{"compound": "Pt3PdSi4", "space_group": "Pm, monoclinic", "system": "+2.4% biaxial strain in the (100) plane, other dimensions held", "method": "SevenNet-0 (machine-learned potential)", "elastic strain energy [meV/atom]": 18.28, "mean in-plane stress (negative in compression) [GPa]": 7.463}
{"compound": "GaTe", "system": "sheet, +4% uniaxial strain in its plane, at right angles to a shortest lattice vector", "method": "MACE-MPA-0+D3(BJ) (machine-learned potential)", "elastic strain energy [meV/atom]": 6.258, "uniaxial membrane stress (negative in compression) [N/m]": 1.239}
{"compound": "Ni2AlAs", "space_group": "Pmn21", "system": "+0.8% biaxial strain in the (001) plane", "method": "PET-OMAD-S (machine-learned potential)", "elastic strain energy [meV/atom]": 0.788, "mean in-plane stress (negative in compression) [GPa]": 1.199}
{"compound": "half-Heusler TiCoAs", "system": "+1.5% shear strain between [001] and [110]", "method": "PBEsol", "elastic strain energy [meV/atom]": 0.995, "shear stress [GPa]": 1.511}
{"compound": "Sn4Ge9Si3", "space_group": "Cm", "system": "-2% biaxial strain in the (100) plane", "method": "TPSS", "elastic strain energy [meV/atom]": 8.787, "mean in-plane stress (negative in compression) [GPa]": -2.854}
{"compound": "ThCu2Sn2", "space_group": "P4/nmm", "system": "+2% biaxial strain in the (001) plane", "method": "PBEsol", "elastic strain energy [meV/atom]": 4.790, "mean in-plane stress (negative in compression) [GPa]": 1.806}
{"compound": "Cd5HgS2Se4", "space_group": "P3m1, trigonal", "system": "+2.4% biaxial strain in the (0001) plane", "method": "LDA", "elastic strain energy [meV/atom]": 8.575, "mean in-plane stress (negative in compression) [GPa]": 2.140}
{"compound": "K3Cd2Cl7", "space_group": "I4/mmm, tetragonal", "system": "-2.25% biaxial strain in the (100) plane", "method": "PBE", "elastic strain energy [meV/atom]": 5.572, "mean in-plane stress (negative in compression) [GPa]": -1.221}
{"compound": "W3MoO12", "space_group": "R-3, rhombohedral", "system": "-1% biaxial strain in the (11-20) plane", "method": "PBE", "elastic strain energy [meV/atom]": 1.848, "mean in-plane stress (negative in compression) [GPa]": -1.192}
{"compound": "Mg6SeTe5", "space_group": "P3m1, trigonal", "system": "+3.6% shear strain between [1-100] and [0001]", "method": "PBE", "elastic strain energy [meV/atom]": 1.480, "shear stress [GPa]": 0.399}
{"compound": "ScInAl4N6", "space_group": "Cm", "system": "+3% biaxial strain in the (001) plane, other dimensions held", "method": "CHGNet 0.3.0+D3(BJ) (machine-learned potential)", "elastic strain energy [meV/atom]": 23.66, "mean in-plane stress (negative in compression) [GPa]": 10.14}
{"compound": "vacancy-ordered double perovskite Cs2TeI6", "system": "+1% uniaxial strain along [111]", "method": "PBEsol", "elastic strain energy [meV/atom]": 0.234, "axial stress under uniaxial loading (tensile positive) [GPa]": 0.180}